DFT results

FeCo (space group Pm-3m), (110) surface, 5.9 Å film by DFT (PBEsol) → density of states within about 0.2 eV of the Fermi energy 0.742 states/eV per atom, spin polarization near E_F -57.85 %, largest single-site spin moment (m_max) 2.812 μB
fcc cobalt metal, (001) face, 5.2 Å thick film by DFT (PBEsol) → vacuum work function 4.86 eV; vs experimental value: Co (fcc, Fm-3m): work function 5 eV
indium monoantimonide, slab cut parallel to the (100) plane, around 12 angstroms thick, outermost antimony swapped out for arsenic by rVV10 → density of states within about 0.2 eV of the Fermi energy 0.426 states/eV per atom
Al6TiW (space group C2/m), Ga atom occupying an Al lattice site (GaAl) (next to 8 Al, 2 Ti and 2 W), site fraction 1/18 by AM05 (remark: doubtful: it includes the strain energy of another functional's geometry) → ΔE_sub -0.01 eV
ordered Ga0.5Al0.5BN2 (space group P3m1), O atom occupying a N lattice site (ON) (next to 1 B), site fraction 1/16 by DFT (PBE) → calculated largest E_g near the Fermi energy 1.998 eV, calculated energy separation between the highest filled and lowest empty states 0.000 eV
Cl6CsPtRb (space group F-43m), (110) face, 11.0 Å thick film by DFT (PBE) → average nearest-neighbor distance 2.614 Å, slab thickness between the outermost nuclei 10.52 Å, separation of the closest pair of atoms 2.338 Å
ordered PbSe0.5Te0.5 (space group R-3m), (11-20) face, 4.5 Å thick film by r2SCAN meta-GGA → E_vac − E_CBM 3.40 eV
elemental silicon-III, (110) face, H-terminated 4.7 Å slab by HSE06 hybrid DFT → VBM depth below vacuum 5.51 eV
CGePbSi (space group R3m) by DFT (PBE) → mean atomic volume 20.5 Å³ per atom
GeSSe (space group P3m1), ultrathin sheet, 2-layer slab by r2SCAN meta-GGA → calculated lowest direct band-gap energy E_dir 0.779 eV
Ti2NbCN2 (space group P-3m1), (10-10) surface, 5.3 Å film by DFT (PBEsol) → density of states within about 0.2 eV of the Fermi energy 0.793 states/eV per atom
Al2GaSb3 (space group P3m1), (11-20) face, 8.7 Å thick film by DFT (PBEsol) → VBM depth below vacuum 4.77 eV